Relaxed structures from a DFT study of these cases:
- P on Si's site with added H near the interface of HfO2/SiO2 on Si(001)
- P on Si's site near the interface of HfO2/SiO2 on Si(001)

They can include metastable forms and reference structures, such as a clean host or a free molecule. Learned potentials proposed many of the starting structures, and made any amorphous part.

A periodic cell (H5Hf33O130PSi121), relaxed in r2SCAN:
290
Lattice="10.8885 0 0 0 10.8885 0 1.0762 -0.3654 37.9438" pbc="T T T"
O 2.914 2.657 0.125
O 8.384 8.041 0.193
Si 4.076 3.801 0.282
Si 9.507 9.217 0.265
Si 1.636 1.68 0.402
Si 2.047 6.995 0.362
Si 4.162 9.322 0.413
Si 7.248 6.918 0.494
Si 7.553 1.745 0.553
Si 9.233 3.517 0.598
Si 0.295 8.091 1.538
Si 2.876 -0.014 1.597
Si 5.723 2.722 1.646
Si 3.069 5.4 1.707
Si 5.689 8.134 1.747
Si 8.525 10.85 1.703
Si 0.154 2.701 1.849
Si 8.357 5.321 1.787
Si 4.329 1.304 2.965
Si 9.843 6.722 2.988
Si 1.597 9.456 2.995
Si 7.095 9.505 3.046
Si 1.62 4.085 3.067
Si 4.405 6.72 3.115
Si 9.843 1.218 3.182
Si 6.99 4.028 3.154
Si 8.414 2.625 4.432
Si 2.99 2.66 4.37
Si 0.274 5.413 4.435
Si 2.984 8.1 4.376
Si 8.465 8.091 4.364
Si 5.69 10.84 4.38
Si 5.707 5.383 4.529
Si 0.318 10.758 4.486
Si 1.674 1.286 5.783
Si 7.054 1.276 5.778
Si 4.322 3.989 5.801
Si 9.804 4 5.769
Si 1.647 6.751 5.776
Si 7.123 6.75 5.799
Si 4.36 9.446 5.753
Si 9.805 9.41 5.792
Si 0.283 2.635 7.135
Si 5.708 2.631 7.137
Si 2.98 5.368 7.141
Si 8.467 5.361 7.15
Si 0.291 8.069 7.148
Si 5.734 8.099 7.145
Si 3.02 10.8 7.14
Si 8.436 10.797 7.116
Si 4.401 1.237 8.505
Si 9.798 1.26 8.49
Si 1.651 3.989 8.507
Si 7.076 3.994 8.482
Si 4.353 6.719 8.499
Si 9.858 6.694 8.512
Si 1.64 9.439 8.498
Si 7.129 9.436 8.51
Si 3.034 2.606 9.826
Si 8.422 2.621 9.841
Si 5.725 5.354 9.843
Si 0.305 5.334 9.891
Si 2.994 8.088 9.871
Si 8.521 8.076 9.855
Si 5.774 10.779 9.875
Si 11.143 10.766 9.86
Si 1.656 1.233 11.146
Si 4.386 3.961 11.201
Si 9.774 3.979 11.192
Si 7.117 6.734 11.152
Si 4.401 9.426 11.22
Si 7.102 1.261 11.258
Si 1.617 6.75 11.263
Si 9.831 9.418 11.316
Si 3.047 -0.078 12.523
Si 11.144 2.558 12.453
Si 3.044 5.373 12.506
Si 8.422 5.372 12.539
Si 5.755 2.628 12.623
Si 5.783 8.04 12.559
Si 8.417 -0.122 12.659
Si 11.184 8.058 12.746
P 4.859 6.222 13.578
Si 1.585 4.001 13.719
Si 9.937 1.133 13.948
Si 7.237 3.906 13.931
Si 4.357 1.284 13.955
Si 9.652 6.706 14.036
Si 1.925 9.337 13.972
Si 7.017 9.453 14.085
Si 2.682 2.487 15.079
H 6.56 4.571 15.07
Si 10.958 5.098 15.103
Si 0.724 0.039 15.203
Si 8.866 2.777 15.195
Si 5.244 10.48 15.319
Si 8.064 7.846 15.495
O 1.667 1.314 15.599
O 9.963 3.911 15.713
Si 5.001 6.875 15.721
Si 3.533 8.783 15.713
O 6.621 7.141 15.884
H 0.874 5.739 16.169
O 3.035 3.33 16.426
O 8.117 2.185 16.532
H 5.774 0.101 16.618
O 11.213 10.281 16.658
O 4.719 5.753 16.858
O 8.806 8.084 16.952
O 2.596 8.898 17.078
O 6.393 3.799 17.657
Si 1.213 9.448 17.741
Si 7.714 2.871 17.948
O 9.978 5.939 17.948
Si 2.531 3.387 17.965
O 1.004 3.985 18.082
Si 5.179 4.801 18.087
Si 9.707 7.518 18.189
O 11.147 8.249 18.249
O 9.104 3.558 18.478
O 2.595 1.889 18.557
Si 10.428 4.523 18.624
O 3.77 4.199 18.662
O 7.179 1.78 19.01
O 1.667 10.338 19.001
O 5.858 5.647 19.292
Si 1.956 0.9 19.649
O 8.918 7.768 19.617
O 11.409 1.568 20.025
O 6.586 10.252 19.981
Si 7.41 0.76 20.241
O 10.643 4.8 20.194
O 9.03 0.527 20.323
Si 6.308 5.308 20.811
O 2.885 0.738 20.95
Si 10.263 1.224 21.083
O 7.762 4.679 21.095
Si 9.138 8.097 21.197
Hf 5.94 8.953 21.302
O 5.219 4.274 21.461
O 6.303 6.795 21.492
O 10.314 9.071 21.503
O 7.012 1.347 21.685
O 3.196 5.883 21.658
Hf 9.656 4.605 21.828
O 4.091 8.364 21.895
O 9.906 2.571 21.977
O 7.8 8.694 22.022
O 9.276 6.713 22.094
O 1.489 7.824 22.129
O 2.787 3.27 22.215
Si 3.825 4.495 22.214
O 10.839 0.388 22.35
Si 2.95 7.311 22.363
O 5.329 10.403 22.587
Hf 3.093 1.161 22.86
O 11.234 4.945 23.143
Hf 11.494 9.351 23.095
Hf 7.512 6.751 23.317
O 2.49 10.075 23.299
Hf 6.509 0.965 23.57
O 4.852 2.097 23.635
O 1.485 1.917 23.721
O 6.406 5.128 23.814
O 3.767 4.746 23.864
O 8.793 4.97 23.948
Hf 10.342 1.643 23.996
O 8.322 2.081 24.047
O 3.275 7.332 24.04
O 5.819 7.727 24.044
Hf 4.368 9.3 24.116
Hf 1.775 3.937 24.173
O 11.392 7.936 24.633
O 10.575 -0.198 24.743
Hf 10.36 6.141 24.727
O 8.655 7.548 24.789
O 6.155 10.243 24.9
Hf 7.436 3.721 25.015
Hf 4.985 6.039 24.989
O 3.654 0.447 25.057
O 10.934 3.192 25.269
O 1.314 5.59 25.465
O 6.515 1.762 25.591
Hf 4.494 2.301 25.779
O 2.654 3.103 25.887
O 5.528 4.12 25.922
Hf 2.09 7.418 25.99
O 3.66 8.869 26.023
O 6.647 6.348 26.332
O 3.694 6.126 26.502
O 8.543 9.847 26.532
O 9.728 6.083 26.608
Hf 6.749 -0.176 26.769
O 1.401 0.859 26.846
Hf 8.237 7.665 26.79
Hf 10.461 10.499 26.787
O 7.941 3.834 26.908
O 1.217 9.197 26.867
Hf 2.961 10.553 26.91
O 9.871 1.536 27.016
Hf 0.884 2.798 27.151
O 4.644 0.928 27.366
O 6.443 8.873 27.56
Hf 6.453 4.977 27.894
O 9.908 8.017 28.037
O 1.882 6.984 28.064
O 7.229 1.189 28.203
O 10.337 3.987 28.203
O 2.196 3.865 28.309
Hf 8.825 2.565 28.376
O 4.865 3.679 28.409
Hf 3.303 5.56 28.477
O 7.963 6.235 28.557
Hf 9.896 5.925 28.752
O 5.164 6.434 28.843
O 2.717 9.787 28.863
O 10.573 10.409 28.873
Hf 11.662 8.581 28.977
Hf 5.563 1.927 29.214
O 0.889 1.938 29.346
O 7.253 3.533 29.41
Hf 5.727 8.372 29.393
O 5.37 10.524 29.662
O 3.69 1.553 29.899
O 11.023 6.993 30.112
Hf 2.332 3.03 30.188
O 9.24 1.941 30.266
O 2.881 5.166 30.371
O 7.338 8.235 30.377
Hf 3.565 10.406 30.519
Hf 10.866 0.555 30.581
O 9.501 4.713 30.753
O 4.361 8.509 30.884
O 0.878 9.414 30.884
O 5.821 2.544 31.24
Hf 7.896 3.292 31.397
O 1.909 0.899 31.605
O 1.031 3.739 31.642
Si 7.676 8.45 31.942
Si 10.549 4.544 31.962
O 3.479 3.428 32.064
O 7.046 4.974 32.083
Hf 11.132 7.912 32.138
O 9.14 7.897 32.207
O 9.85 0.14 32.265
O 2.364 7.255 32.259
O 7.426 10.003 32.292
Si 4.8 2.637 32.514
Hf 2.485 5.228 32.451
O 7.78 1.753 32.632
O 11.206 5.858 32.622
O 3.177 9.873 32.694
O 6.474 7.637 32.774
Si 8.377 0.288 32.909
O 4.224 1.154 32.876
O 4.702 5.986 32.944
Si 2.713 0.51 32.988
Hf 4.025 7.991 32.961
O 9.753 3.614 33.068
Si 6.351 5.982 33.102
O 5.42 3.334 33.852
O 11.178 8.736 33.94
O 1.9 0.797 34.316
O 2.422 5.211 34.409
O 8.248 0.081 34.529
O 7.166 5.866 34.513
Si 9.976 3.45 34.729
O 3.392 7.634 34.819
O 11.501 2.897 35.079
O 3.478 2.549 35.335
O 8.785 2.517 35.261
O 9.626 4.923 35.281
O 9.244 7.475 35.25
Si 1.948 1.966 35.45
Si 5.107 2.8 35.377
Si 2.43 6.456 35.438
Si 10.745 8.138 35.367
O 6.194 1.572 35.515
Si 8.472 6.067 35.475
Si 7.808 1.246 35.556
O 11.81 6.975 35.729
O 5.45 3.793 36.626
O 10.816 9.21 36.617
O 1.875 1.254 36.906
O 2.87 5.867 36.89
O 8.166 0.761 37.046
O 7.864 5.975 36.978
H 5.897 9.523 37.149
H 10.794 3.582 37.215
O 4.163 7.816 37.878

A periodic cell (H5Hf33O130PSi121, charge +2), relaxed in HSE06:
290
Lattice="10.8885 0 0 0 10.8885 0 1.0762 -0.3654 37.9438" pbc="T T T"
O 2.91 2.631 0.171
O 8.379 8.026 0.242
Si 4.07 3.773 0.278
Si 2.049 6.977 0.349
Si 9.506 9.194 0.262
Si 1.634 1.65 0.399
Si 4.162 9.307 0.413
Si 7.55 1.724 0.547
Si 7.247 6.896 0.492
Si 9.225 3.492 0.606
Si 0.295 8.069 1.528
Si 5.719 2.702 1.639
Si 2.874 10.857 1.597
Si 3.067 5.38 1.696
Si 5.685 8.111 1.742
Si 8.524 10.83 1.695
Si 0.148 2.675 1.845
Si 8.352 5.3 1.787
Si 4.326 1.287 2.953
Si 1.616 4.067 3.049
Si 9.842 6.704 2.973
Si 1.591 9.436 2.982
Si 7.092 9.486 3.031
Si 6.977 4.013 3.141
Si 4.401 6.697 3.104
Si 9.835 1.198 3.173
Si 2.985 2.644 4.349
Si 8.464 8.074 4.343
Si 8.402 2.613 4.404
Si 0.271 5.395 4.413
Si 2.979 8.082 4.352
Si 5.686 10.823 4.358
Si 5.7 5.366 4.523
Si 0.313 10.737 4.47
Si 7.048 1.265 5.748
Si 9.791 3.988 5.733
Si 1.644 6.736 5.748
Si 4.355 9.428 5.723
Si 1.669 1.271 5.759
Si 4.311 3.968 5.785
Si 7.125 6.739 5.779
Si 9.8 9.392 5.773
Si 0.261 2.621 7.09
Si 5.7 2.608 7.112
Si 2.968 5.354 7.113
Si 8.474 5.352 7.124
Si 0.294 8.054 7.122
Si 5.731 8.092 7.113
Si 3.015 10.778 7.106
Si 8.431 10.792 7.078
Si 7.076 3.98 8.436
Si 4.39 1.209 8.474
Si 9.791 1.247 8.455
Si 1.606 3.985 8.456
Si 4.349 6.71 8.455
Si 9.864 6.688 8.494
Si 1.636 9.427 8.472
Si 7.116 9.449 8.469
Si 2.972 2.575 9.735
Si 8.416 2.609 9.797
Si 5.726 5.343 9.784
Si 3.001 8.073 9.833
Si 8.527 8.107 9.793
Si 11.136 10.757 9.825
Si 0.302 5.324 9.89
Si 5.766 10.764 9.866
Si 1.657 1.206 11.114
Si 4.349 3.905 11.059
Si 7.154 6.733 11.056
Si 7.101 1.27 11.228
Si 9.757 3.949 11.169
Si 1.654 6.741 11.243
Si 4.408 9.377 11.205
Si 9.836 9.413 11.288
Si 11.165 2.566 12.42
Si 3.073 5.29 12.438
Si 3.059 -0.095 12.49
Si 5.658 2.61 12.523
Si 8.434 5.404 12.482
Si 5.854 8.006 12.524
Si 8.371 10.739 12.628
Si 11.192 8.043 12.71
Si 6.594 4.468 13.6
P 4.926 6.131 13.597
Si 1.606 3.99 13.704
Si 9.957 1.085 13.85
Si 4.333 1.279 13.937
Si 1.927 9.329 13.925
Si 9.647 6.721 14.008
Si 7.021 9.429 14.095
Si 2.685 2.49 15.087
H 6.81 4.263 15.061
Si 10.999 5.149 15.053
Si 0.75 0.017 15.209
Si 5.253 10.49 15.298
Si 9.2 2.566 15.452
Si 8.107 7.853 15.509
O 1.625 1.338 15.553
O 9.967 3.937 15.64
Si 3.558 8.793 15.672
Si 5.056 6.875 15.762
O 6.675 7.106 15.858
H 0.879 5.757 16.154
O 3.024 3.318 16.429
O 8.103 2.213 16.53
H 5.784 0.105 16.595
O 11.258 10.276 16.653
O 4.74 5.766 16.872
O 8.859 8.097 16.935
O 2.616 8.863 17.014
O 6.398 3.814 17.621
Si 1.271 9.445 17.749
O 10.018 5.963 17.927
Si 7.704 2.919 18.004
Si 2.531 3.39 17.984
O 1.006 4.004 18.05
Si 5.191 4.811 18.116
Si 9.746 7.538 18.205
O 11.192 8.258 18.231
O 9.132 3.591 18.395
O 2.593 1.907 18.578
O 3.775 4.213 18.642
Si 10.453 4.56 18.644
O 7.188 1.81 19.021
O 1.782 10.344 18.959
O 5.89 5.646 19.288
O 8.95 7.803 19.598
Si 1.988 0.897 19.687
O 11.403 1.498 20
O 6.571 10.284 19.97
O 10.649 4.807 20.194
O 9.02 0.553 20.306
Si 7.401 0.773 20.271
Si 6.329 5.336 20.83
O 2.896 0.761 20.985
Si 10.259 1.221 21.087
O 7.776 4.682 21.061
Si 9.152 8.122 21.196
Hf 5.936 8.995 21.328
O 5.219 4.318 21.45
O 6.333 6.833 21.462
O 10.337 9.082 21.487
O 3.192 5.909 21.641
O 7.006 1.36 21.699
O 4.098 8.381 21.824
O 9.923 2.585 21.949
Hf 9.66 4.617 21.86
O 7.82 8.726 22.004
O 9.271 6.727 22.06
O 1.511 7.871 22.104
O 2.815 3.296 22.234
Si 3.831 4.535 22.219
Si 2.965 7.346 22.337
O 10.812 0.394 22.359
O 5.307 10.443 22.603
Hf 3.137 1.201 22.922
O 11.237 4.944 23.148
Hf 11.514 9.373 23.095
Hf 7.525 6.808 23.316
O 2.51 10.103 23.326
Hf 6.488 0.998 23.607
O 1.486 1.937 23.706
O 4.869 2.138 23.674
O 6.423 5.193 23.778
O 3.768 4.813 23.852
O 8.804 4.982 23.917
Hf 10.352 1.666 24.003
O 8.319 2.111 24.036
O 3.288 7.382 24.012
O 5.825 7.772 24.013
Hf 4.369 9.345 24.144
Hf 1.807 3.947 24.189
O 11.398 7.935 24.607
O 10.592 -0.17 24.743
Hf 10.365 6.136 24.74
O 8.676 7.536 24.794
O 6.178 10.251 24.897
Hf 7.434 3.748 24.977
Hf 4.994 6.078 24.974
O 3.684 0.477 25.106
O 10.96 3.207 25.273
O 1.326 5.605 25.459
O 6.52 1.773 25.62
O 5.55 4.173 25.844
O 2.68 3.102 25.878
Hf 4.555 2.345 26.007
Hf 2.084 7.437 25.959
O 3.658 8.861 26.024
O 6.65 6.342 26.32
O 3.689 6.144 26.495
O 8.566 9.806 26.537
O 9.744 6.083 26.618
Hf 6.75 -0.22 26.778
Hf 8.244 7.642 26.807
Hf 10.462 10.519 26.781
O 1.424 0.863 26.87
O 7.949 3.818 26.876
O 1.196 9.192 26.862
Hf 2.964 10.532 26.923
O 9.898 1.555 27.003
Hf 0.903 2.796 27.152
O 4.733 0.73 27.404
O 6.462 8.829 27.587
Hf 6.439 4.907 27.832
O 1.838 6.997 28.044
O 4.993 3.299 28.066
O 9.872 7.976 28.096
O 7.308 1.104 28.214
O 10.353 3.982 28.209
O 2.266 3.841 28.305
Hf 8.829 2.56 28.364
Hf 3.21 5.618 28.462
O 7.936 6.178 28.533
Hf 9.874 5.909 28.774
O 5.133 6.316 28.827
O 2.71 9.746 28.871
O 10.567 10.406 28.864
Hf 11.626 8.58 28.983
Hf 5.628 1.757 29.238
O 0.903 1.935 29.354
O 7.23 3.489 29.396
Hf 5.735 8.28 29.4
O 5.401 10.456 29.713
O 3.713 1.503 29.887
O 11.038 6.966 30.12
Hf 2.36 2.993 30.192
O 9.241 1.937 30.254
O 2.919 5.117 30.362
O 7.329 8.166 30.403
Hf 3.571 10.36 30.518
Hf 10.862 0.548 30.578
O 9.5 4.684 30.773
O 4.355 8.447 30.866
O 11.732 9.398 30.885
O 5.82 2.517 31.239
Hf 7.889 3.273 31.386
O 1.925 0.866 31.601
O 1.048 3.725 31.627
Si 10.562 4.511 31.968
Si 7.686 8.421 31.956
O 3.483 3.393 32.07
O 7.054 4.949 32.099
Hf 11.136 7.879 32.137
O 9.148 7.872 32.217
O 9.855 0.142 32.263
O 2.375 7.225 32.262
O 7.445 9.977 32.284
Hf 2.493 5.202 32.443
Si 4.804 2.605 32.515
O 7.785 1.734 32.622
O 11.22 5.826 32.62
O 3.198 9.847 32.677
O 6.486 7.617 32.799
Si 8.383 0.272 32.901
O 4.232 1.126 32.887
Si 2.726 0.48 32.983
O 4.72 5.966 32.955
Hf 4.039 7.958 32.96
O 9.793 3.58 33.086
Si 6.365 5.96 33.115
O 5.416 3.3 33.856
O 11.184 8.698 33.947
O 1.915 0.764 34.313
O 2.431 5.196 34.405
O 8.248 0.06 34.522
O 7.181 5.84 34.525
Si 9.997 3.415 34.737
O 3.409 7.615 34.821
O 11.516 2.86 35.111
O 8.811 2.479 35.272
O 9.633 4.88 35.302
O 9.265 7.434 35.276
O 3.489 2.503 35.36
Si 5.112 2.762 35.374
Si 2.447 6.439 35.427
Si 10.76 8.104 35.369
Si 7.82 1.222 35.549
O 6.21 1.552 35.525
Si 1.959 1.923 35.451
Si 8.487 6.031 35.479
O 11.835 6.961 35.751
O 5.444 3.752 36.634
O 10.815 9.177 36.625
O 1.887 1.209 36.912
O 2.889 5.851 36.886
O 8.166 0.741 37.049
O 7.876 5.949 36.986
H 10.792 3.563 37.23
H 5.898 9.512 37.156
O 4.157 7.808 37.901

A periodic cell (H5Hf33O130PSi121, charge +1, net moment 1 μB), relaxed in HSE06:
290
Lattice="10.8885 0 0 0 10.8885 0 1.0762 -0.3654 37.9438" pbc="T T T"
O 2.921 2.63 0.17
O 8.391 8.022 0.241
Si 4.078 3.775 0.297
Si 9.512 9.196 0.281
Si 1.643 1.654 0.416
Si 2.054 6.981 0.367
Si 4.17 9.306 0.434
Si 7.252 6.901 0.509
Si 7.554 1.725 0.571
Si 9.232 3.49 0.627
Si 0.301 8.071 1.547
Si 2.881 10.856 1.614
Si 5.725 2.702 1.663
Si 3.07 5.379 1.712
Si 8.527 10.827 1.715
Si 8.359 5.3 1.8
Si 5.692 8.111 1.764
Si 0.157 2.673 1.863
Si 4.334 1.283 2.975
Si 9.85 6.701 2.991
Si 1.601 9.434 3.002
Si 1.624 4.063 3.07
Si 4.408 6.693 3.123
Si 7.1 9.482 3.056
Si 9.845 1.193 3.191
Si 6.992 4.008 3.162
Si 2.993 2.639 4.371
Si 8.416 2.604 4.431
Si 0.277 5.39 4.434
Si 2.987 8.077 4.375
Si 8.472 8.067 4.365
Si 5.694 10.818 4.382
Si 5.71 5.359 4.536
Si 0.322 10.733 4.489
Si 4.365 9.421 5.748
Si 1.679 1.263 5.779
Si 7.059 1.255 5.775
Si 4.328 3.96 5.801
Si 9.808 3.978 5.763
Si 1.651 6.729 5.771
Si 7.133 6.726 5.796
Si 9.81 9.386 5.791
Si 0.286 2.613 7.122
Si 5.709 2.599 7.137
Si 2.988 5.347 7.127
Si 8.474 5.335 7.147
Si 0.295 8.045 7.143
Si 5.744 8.078 7.133
Si 3.024 10.773 7.132
Si 8.443 10.778 7.105
Si 4.403 1.2 8.503
Si 9.803 1.24 8.476
Si 1.658 3.968 8.481
Si 7.081 3.962 8.472
Si 4.364 6.696 8.478
Si 9.863 6.673 8.507
Si 1.643 9.416 8.489
Si 7.133 9.421 8.494
Si 3.025 2.575 9.799
Si 8.424 2.588 9.83
Si 5.727 5.327 9.821
Si 3.012 8.064 9.847
Si 8.524 8.069 9.835
Si 11.148 10.749 9.844
Si 0.324 5.311 9.869
Si 5.78 10.744 9.878
Si 1.66 1.208 11.134
Si 7.137 6.702 11.113
Si 4.394 3.91 11.159
Si 9.798 3.946 11.153
Si 1.653 6.722 11.232
Si 4.41 9.377 11.222
Si 7.109 1.227 11.258
Si 9.837 9.404 11.297
Si 11.13 2.523 12.438
Si 3.075 -0.083 12.502
Si 3.041 5.297 12.475
Si 8.448 5.347 12.478
Si 5.768 2.623 12.601
Si 5.793 7.962 12.559
Si 11.224 8.052 12.685
Si 8.416 10.731 12.666
P 4.898 6.075 13.574
Si 1.568 3.963 13.703
Si 4.363 1.291 13.942
Si 7.131 4.038 13.886
Si 9.712 6.696 13.943
Si 1.896 9.372 13.925
Si 9.863 1.181 13.951
Si 6.985 9.407 14.087
Si 2.677 2.477 15.075
Si 10.951 5.091 15.073
Si 0.68 0.065 15.187
Si 8.749 2.868 15.18
Si 5.253 10.495 15.316
Si 8.199 7.85 15.419
H 6.955 5.873 15.508
O 1.666 1.3 15.573
O 9.896 3.954 15.655
Si 4.902 6.842 15.662
O 6.755 6.829 15.714
Si 3.521 8.843 15.663
H 0.85 5.728 16.149
O 3.009 3.33 16.416
O 8.059 2.22 16.51
H 5.793 0.08 16.62
O 11.21 10.268 16.625
O 4.746 5.807 16.876
O 8.79 8.055 16.926
O 2.591 8.875 17.02
O 6.371 3.831 17.633
Si 1.222 9.449 17.711
Si 7.684 2.888 17.946
O 9.976 5.949 17.935
Si 2.5 3.397 17.957
O 0.977 3.997 18.057
Si 5.162 4.814 18.11
Si 9.712 7.521 18.19
O 11.148 8.255 18.205
O 9.079 3.581 18.435
O 2.573 1.913 18.563
O 3.737 4.231 18.628
Si 10.407 4.53 18.625
O 1.712 10.345 18.94
O 7.151 1.797 18.997
O 5.843 5.652 19.303
Si 1.947 0.897 19.643
O 8.922 7.796 19.594
O 11.379 1.513 20.001
O 6.554 10.268 19.964
Si 7.378 0.771 20.236
O 10.614 4.794 20.184
O 8.996 0.541 20.306
Si 6.297 5.319 20.83
O 2.867 0.742 20.939
Si 10.235 1.215 21.077
O 7.744 4.678 21.087
Si 9.128 8.105 21.19
Hf 5.923 8.968 21.305
O 5.199 4.292 21.461
O 6.298 6.808 21.488
O 10.314 9.059 21.498
O 6.982 1.356 21.673
O 3.183 5.895 21.666
Hf 9.637 4.606 21.84
O 4.084 8.369 21.87
O 9.901 2.572 21.953
O 7.793 8.706 21.998
O 9.248 6.714 22.064
O 1.488 7.839 22.13
O 2.784 3.284 22.221
Si 3.812 4.512 22.226
O 10.795 0.382 22.348
Si 2.948 7.327 22.365
O 5.326 10.405 22.594
Hf 3.078 1.168 22.859
O 11.211 4.943 23.143
Hf 11.489 9.356 23.1
Hf 7.504 6.771 23.323
O 2.485 10.085 23.29
Hf 6.501 0.977 23.571
O 4.833 2.092 23.631
O 1.466 1.927 23.695
O 6.402 5.148 23.817
O 3.757 4.762 23.868
O 8.782 4.986 23.934
Hf 10.333 1.651 23.993
O 8.312 2.101 24.034
O 3.276 7.355 24.036
O 5.812 7.742 24.044
Hf 4.361 9.318 24.132
Hf 1.764 3.945 24.179
O 11.386 7.944 24.633
O 10.576 -0.178 24.745
Hf 10.352 6.149 24.732
O 8.655 7.551 24.786
O 6.149 10.265 24.905
Hf 7.423 3.736 25.022
Hf 4.982 6.048 24.998
O 3.642 0.449 25.057
O 10.934 3.192 25.268
O 1.307 5.603 25.452
O 6.506 1.784 25.572
Hf 4.484 2.303 25.768
O 2.644 3.103 25.875
O 5.517 4.128 25.92
Hf 2.085 7.426 25.997
O 3.649 8.882 26.027
O 6.645 6.352 26.333
O 3.685 6.141 26.503
O 8.545 9.855 26.532
O 9.722 6.091 26.608
Hf 6.752 -0.17 26.776
Hf 8.237 7.671 26.797
Hf 10.463 10.515 26.793
O 1.4 0.865 26.856
O 7.926 3.84 26.914
O 1.215 9.206 26.873
Hf 2.954 10.56 26.927
O 9.874 1.548 27.029
Hf 0.877 2.802 27.16
O 4.641 0.945 27.357
O 6.457 8.883 27.568
Hf 6.453 4.991 27.905
O 9.908 8.013 28.039
O 1.876 6.987 28.062
O 7.219 1.206 28.195
O 10.33 3.995 28.206
O 2.197 3.864 28.309
Hf 8.818 2.575 28.384
O 4.868 3.702 28.427
Hf 3.301 5.563 28.48
O 7.963 6.248 28.556
Hf 9.895 5.936 28.753
O 5.156 6.451 28.842
O 2.714 9.792 28.875
O 10.575 10.409 28.871
Hf 11.659 8.585 28.981
Hf 5.559 1.94 29.217
O 0.886 1.946 29.36
O 7.252 3.539 29.419
Hf 5.733 8.384 29.403
O 5.365 10.528 29.647
O 3.693 1.56 29.904
O 11.018 6.998 30.113
Hf 2.331 3.037 30.193
O 9.227 1.934 30.264
O 2.869 5.164 30.369
O 7.338 8.251 30.394
Hf 3.571 10.416 30.526
Hf 10.86 0.554 30.584
O 9.509 4.692 30.784
O 4.376 8.529 30.898
O 11.749 9.414 30.885
O 5.83 2.533 31.251
Hf 7.899 3.29 31.408
O 1.911 0.891 31.609
O 1.048 3.739 31.66
Si 10.564 4.535 31.985
Si 7.686 8.458 31.954
O 3.498 3.441 32.056
O 7.052 4.966 32.11
Hf 11.135 7.91 32.144
O 9.148 7.905 32.212
O 9.855 0.147 32.27
O 2.379 7.258 32.266
O 7.436 10.007 32.313
Si 4.802 2.635 32.518
Hf 2.498 5.234 32.454
O 7.798 1.758 32.648
O 11.222 5.857 32.62
O 3.183 9.878 32.699
O 6.492 7.639 32.787
Si 8.389 0.293 32.922
O 4.215 1.159 32.875
Si 2.71 0.509 32.993
O 4.719 5.999 32.959
Hf 4.036 7.996 32.971
O 9.789 3.611 33.106
Si 6.366 5.988 33.118
O 5.412 3.318 33.865
O 11.178 8.719 33.955
O 1.903 0.798 34.322
O 2.433 5.221 34.413
O 8.266 0.081 34.541
O 7.179 5.871 34.53
Si 9.996 3.441 34.76
O 3.407 7.64 34.83
O 11.518 2.889 35.127
O 8.812 2.502 35.29
O 9.628 4.907 35.317
O 9.261 7.457 35.28
O 3.49 2.521 35.365
Si 5.115 2.778 35.387
Si 2.448 6.462 35.441
Si 10.758 8.125 35.382
O 6.214 1.565 35.524
Si 1.959 1.947 35.47
Si 8.481 6.057 35.494
Si 7.825 1.24 35.568
O 11.832 6.978 35.75
O 5.452 3.76 36.648
O 10.818 9.19 36.64
O 1.893 1.224 36.923
O 2.887 5.868 36.894
O 7.867 5.97 36.996
O 8.167 0.756 37.064
H 10.791 3.553 37.245
H 5.907 9.51 37.174
O 4.168 7.806 37.913
